DFT results

atomic nitrogen incorporated interstitially just below the (111)-oriented Rh surface, N coverage 5.3 atoms/nm² (3 per cell), most weakly bound atom at its most stable site 2.15–4.3 Å below the surface, the rest staying adsorbed
functional: rev-vdW-DF2
maximum host displacement Δr_max due to all N atoms in the cell: 0.23 Å
total strain energy of the substrate in the simulation cell, arising from all its N atoms: 0.96 eV